| Compound | Case | Functional | Remark | E(product) − E(empty glass) − E(free molecule) [eV] |
|---|---|---|---|---|
| borosilicate glass (Si$_{30}$B$_{8}$O$_{72}$ model, Si:B = 15:4) | reaction Si-O + NH3 → Si-NH2 + H-O of one molecule with one Si-O bond, at one 1.62 Å bond selected for a low transition-state energy, attacked Si coordinated by 4 O, leaving O by 1 B and 1 Si, Si–O–B angle 126° | PBE0-D3(BJ) on r2SCAN+rVV10 geometries | the same calculation in r2SCAN+rVV10 missed its lab check on reaction energies; the glass is a bond-switching model; other bonds change too | 0.33 |